{"formula": "gas-phase dissociation SnHMe2 → SnMe2 + H", "xc": "PBE0-D3(BJ)//ωB97X-D3(BJ)", "remark": "not checked against measurements", "energy required to break the bond at T = 0 K [eV]": 1.94}
{"formula": "gas-phase dissociation Nb(NtBu)F3 → NbF3 + NtBu", "xc": "ωB97M-V//ωB97X-D3(BJ)", "remark": "not checked against measurements; a ground state's spin is unsure", "energy required to break the bond at T = 0 K [eV]": 5.51}
{"formula": "gas-phase dissociation AlBr3(OMe2) → AlBr3 + Me2O", "xc": "ωB97M-V//ωB97X-D3(BJ)", "remark": "not checked against measurements", "energy required to break the bond at T = 0 K [eV]": 1.36}
{"formula": "the gas-phase dissociation GeH3F → GeH2F + H", "xc": "PBE0-D3(BJ)//ωB97X-D3(BJ)", "remark": "not checked against measurements", "energy required to break the bond at T = 0 K [eV]": 3.44}
{"formula": "reaction TaCl2(OH)(g) → TaCl2(g) + OH(g)", "xc": "B2GP-PLYP-D3(BJ)//ωB97X-D3(BJ)", "remark": "not checked against measurements; a ground state's spin is unsure", "energy required to break the bond at T = 0 K [eV]": 5.47}
{"formula": "Lu–O bond in gas-phase LuO", "xc": "r2SCAN-D4//ωB97X-D3(BJ)", "remark": "not checked against measurements; includes a large, rough spin-orbit shift; an atom's spin-orbit lowering may be too small", "energy required to break the bond at T = 0 K [eV]": 7.11}
{"formula": "the gas-phase dissociation TiOI2 → TiI2 + O", "xc": "ωB97M-V//ωB97X-D3(BJ)", "remark": "not checked against measurements; unsure, as CCSD(T) disagrees", "energy required to break the bond at T = 0 K [eV]": 6.15}
{"formula": "reaction B(NH2)3(g) → B(NH2)2(g) + NH2(g)", "xc": "B2GP-PLYP-D3(BJ)//ωB97X-D3(BJ)", "remark": "not checked against measurements", "energy required to break the bond at T = 0 K [eV]": 5.29}
{"formula": "the gas-phase dissociation AlCl(PH3) → Al(PH3) + Cl", "xc": "CCSD(T)//ωB97X-D3(BJ)", "remark": "not checked against measurements", "energy required to break the bond at T = 0 K [eV]": 4.98}
{"formula": "splitting of a free MoSCl4 molecule into neutral MoCl4 and S fragments", "xc": "B2GP-PLYP-D3(BJ)//ωB97X-D3(BJ)", "remark": "not checked against measurements", "energy required to break the bond at T = 0 K [eV]": 3.39}
{"formula": "splitting of a free MoFCl3 molecule into neutral MoCl3 and F fragments", "xc": "r2SCAN-D4//ωB97X-D3(BJ)", "remark": "not checked against measurements", "energy required to break the bond at T = 0 K [eV]": 4.87}
{"formula": "the gas-phase dissociation Mo(C4H6)(CO)3 → Mo(C4H6)(CO)2 + CO", "case": "ligand: butadiene", "xc": "PBE0-D3(BJ)//ωB97X-D3(BJ)", "remark": "not checked against measurements", "energy required to break the bond at T = 0 K [eV]": 1.99}
{"formula": "gas-phase dissociation Si(vinyl)Cl2 → SiCl2 + C2H3", "xc": "PBE0-D3(BJ)//ωB97X-D3(BJ)", "remark": "not checked against measurements", "energy required to break the bond at T = 0 K [eV]": 2.50}
{"formula": "gas-phase dissociation HfEt(NMe2)3 → HfEt(NMe2)2 + NMe2", "xc": "B2GP-PLYP-D3(BJ)//ωB97X-D3(BJ)", "remark": "not checked against measurements", "energy required to break the bond at T = 0 K [eV]": 4.33}
{"formula": "gas-phase dissociation GaCl3(PMe3) → GaCl3 + PMe3", "xc": "PBE0-D3(BJ)//ωB97X-D3(BJ)", "remark": "not checked against measurements", "energy required to break the bond at T = 0 K [eV]": 1.65}
{"formula": "reaction HN3(g) → N2(g) + NH(g)", "case": "parent molecule: hydrazoic acid", "xc": "r2SCAN-D4//ωB97X-D3(BJ)", "remark": "not checked against measurements", "energy required to break the bond at T = 0 K [eV]": 1.06}
{"formula": "gas-phase dissociation Ta(NEt2)2 → Ta(NEt2) + NEt2", "xc": "r2SCAN-D4//ωB97X-D3(BJ)", "remark": "not checked against measurements", "energy required to break the bond at T = 0 K [eV]": 3.86}
{"formula": "W–S bond in gas-phase WS", "xc": "r2SCAN-D4//ωB97X-D3(BJ)", "remark": "not checked against measurements; includes a large, rough spin-orbit shift; a ground state's spin is unsure", "energy required to break the bond at T = 0 K [eV]": 4.73}
{"formula": "gas-phase dissociation AlH(iBu) → Al(iBu) + H", "xc": "B2GP-PLYP-D3(BJ)//ωB97X-D3(BJ)", "remark": "not checked against measurements", "energy required to break the bond at T = 0 K [eV]": 2.01}
{"formula": "splitting of a free RuO(OH)2 molecule into neutral Ru(OH)2 and O fragments", "xc": "B2GP-PLYP-D3(BJ)//ωB97X-D3(BJ)", "remark": "not checked against measurements; a ground state's spin is unsure", "energy required to break the bond at T = 0 K [eV]": 4.91}
{"formula": "Cu–I bond in gas-phase CuI", "xc": "ωB97M-V//ωB97X-D3(BJ)", "remark": "not checked against measurements; includes a large, rough spin-orbit shift", "energy required to break the bond at T = 0 K [eV]": 2.78}
{"formula": "gas-phase dissociation SiH3(SiMe3) → SiH2(SiMe3) + H", "xc": "ωB97M-V//ωB97X-D3(BJ)", "remark": "not checked against measurements", "energy required to break the bond at T = 0 K [eV]": 3.77}
{"formula": "the gas-phase dissociation In(allyl) → In + allyl", "xc": "B2GP-PLYP-D3(BJ)//ωB97X-D3(BJ)", "remark": "not checked against measurements; a structure keeps a stray imaginary mode", "energy required to break the bond at T = 0 K [eV]": 1.98}
{"formula": "splitting of a free TaCl3I molecule into neutral TaCl2I and Cl fragments", "xc": "CCSD(T)//ωB97X-D3(BJ)", "remark": "not checked against measurements; a ground state's spin is unsure", "energy required to break the bond at T = 0 K [eV]": 4.39}